First-principles data

monoclinic GeSiS3 (space group P21/c, monoclinic) | Meep, on r²SCAN with the gap of HSE06 | 193 nm extinction ratio as a wire-grid polarizer: 31.9 dB | wire-grid polarizer transmittance at 193 nm: 25 %
Na3HfNbSi3O12 (space group Cc) | HSE06 | calculated band gap: 4.72 eV